At the HISS level, interstitial H near the interface of HfO2/SiO2 on Si0.75Ge0.25(001) strained to Si (6.6 Å into the Si0.75Ge0.25 from interface 4, the lower (001) face of Si0.75Ge0.25 against SiO2, bonded to 2 Si at charge +1, bonded to 1 Si at charge -1) (remark: one site in one model; a metastable level in HSE06; the same calculation in HSE06 missed its lab check) shows a transition level above valence band of Si0.75Ge0.25 (+1/0) of 0.92 eV and a transition level above valence band of Si0.75Ge0.25 (0/-1) of 0.58 eV.
At the transition-state theory on HSE06-D3(BJ)//r²SCAN+rVV10 level, the etch step (*O)SiF3 + CH2F2(g) → *OCH2F + SiF4(g) (CH2F2 breaking the last Si-O back bond; once the site has reacted with 2 HF) on noncrystalline SiO2 surface with 4.1 OH per 100 Å² (surface Si with pre-reaction bonds to F of 1.56, 1.57 and 1.57 Å and to O of 1.60 Å, of which the 1.60 Å one breaks, lateral cell area 1.45 nm²) (remark: r2SCAN+rVV10 missed its lab check on barriers; one patch of a glass that a learned potential made; one site of one small amorphous model; the surface is metastable, as it has a lower form) shows a log10 of the rate of crossing the barrier in s⁻¹ (from the gas at 1 Torr, per free site, 25 °C) of -31.6, a log10 of the rate of crossing the barrier in s⁻¹ (from the gas at 1 Torr, per free site, 250 °C) of -17.6, a log10 of the rate of crossing the barrier in s⁻¹ (from the gas at 1 Torr, per free site, 600 °C) of -9.8, a log10 of the rate constant of crossing the barrier in s⁻¹ (from the adsorbed state, 25 °C) of -25.1, a log10 of the rate constant of crossing the barrier in s⁻¹ (from the adsorbed state, 250 °C) of -9.5 and a log10 of the rate constant of crossing the barrier in s⁻¹ (from the adsorbed state, 600 °C) of -1.1.
At the PBE0-D3(BJ)/SMD//B3LYP-D4 with no outer waters level, the addition of neutral HF to [RuOF4(HF)] yielding [RuF6(H2O)] in aqueous medium (remark: not checked against measurements, and ωB97M-V/SMD's mean absolute error on binding constants is 8.1 log units) shows a log10 of the equilibrium constant at 25 °C of -26.0.
According to scalar-relativistic r²SCAN, a neutral Ar atom interacting with a neutral Bi atom in vacuum (lowest-energy state found, separate α and β spatial orbitals) has an expectation value of S² (2.2 Å apart) of 0.75, an expectation value of S² (2.4 Å apart) of 0.75, an expectation value of S² (2.6 Å apart) of 3.75, an expectation value of S² (2.8 Å apart) of 3.75, an expectation value of S² (3 Å apart) of 3.75 and an expectation value of S² (3.25 Å apart) of 3.75.
According to r²SCAN+rVV10//rev-vdW-DF2, dissociation of adsorbed CCCC into 2 adsorbed C2 on the Ni/Si-terminated NiSi(111) surface (remark: not checked against measurements) has a reaction energy (each species adsorbed separately) of -0.29 eV.
At the r²SCAN with semicore states level, an O atom (bonded to 3 Ga at 1.84 to 2.06 Å) in amorphous Ga2O3 (defect-free, quenched sample 2) (remark: such values missed their lab check; a learned potential made the glass) shows a quadrupole coupling C_Q of ¹⁷O of 6.29 MHz.
According to PBEsol ΔSCF on r²SCAN+rVV10 geometries, an O atom (bonded to C and Hf; one of 4 alike) of gaseous tetraethoxohafnium (Hf(OEt)4) (isolated, in vacuum) (remark: its lab check passed, but lacked some of these elements) has a core-level O 1s binding energy (from the vacuum level, calibrated to one measured line) of 536.68 eV and a core-level O 1s binding-energy shift (relative to O bonded to 2 H in gaseous H2O) of -3.22 eV.
According to binary-encounter-Bethe (BEB) theory on Hartree-Fock orbitals with an ωB97M-V threshold, gaseous PCl2(OtBu) (name: (tert-butoxy)dichlorophosphine) (remark: not checked against measurements) has a total electron-impact ionization cross section at 70 eV of 20.1 Å², a total electron-impact ionization cross section at 100 eV of 19.7 Å², a total electron-impact ionization cross section at 200 eV of 15.7 Å², a total electron-impact ionization cross section at 500 eV of 9.20 Å² and a total electron-impact ionization cross section at 1000 eV of 5.57 Å².